Formula; Symmetry; Case; Functional; Calculated energy band gap [eV]
Sr2ScTaO6; C2/c; +1.5% biaxial strain in the (001) plane; DFT (PBEsol); 3.42
Li3CuF6; R-3; -; LDA+U; 1.62